crystal & symmetry & system & method & result \\
\hline
BaLa$_{2}$ZnSe$_{5}$ & #140 & - & r2SCAN & density 5.881 g/cm³; mean distance to the nearest neighbour 2.734 Å; lattice constant a 8.313 Å; lattice constant c 14.31 Å; mean distance from the Se site to its first shell of neighbours 2.763 Å \\
NbIr$_{3}$ & #221 & +3% [111] uniaxial strain, lateral dimensions fixed & PBEsol & calculated band gap 0.00 eV \\
ordered Zn$_{0.25}$Cd$_{0.75}$SbP & #1 & - & HSEsol & calculated band gap 0.59 eV \\
Cs$_{2}$GeCl$_{5}$Br & #107 & - & vdW-DF2 & elastic constant C33 19.13 GPa; elastic constant C44 9.31 GPa; Poisson's ratio (Hill average) 0.298; longitudinal speed of sound in a polycrystal 2.648 km/s; transverse speed of sound in a polycrystal 1.421 km/s; elastic Debye temperature 147.9 K \\